Simulation summary

B₂CFe₂Sc (space group I4/mmm)
functional: r2SCAN
remark: metallic, and in good metals electrons carry most of the heat
B/G ratio: 2.12
longitudinal acoustic velocity: 7.57 km s⁻¹
transverse elastic wave velocity vt: 4.07 km s⁻¹
average sound velocity: 4.55 km s⁻¹
Debye temp.: 621 K
minimum lattice thermal conductivity: 1.8 W/mK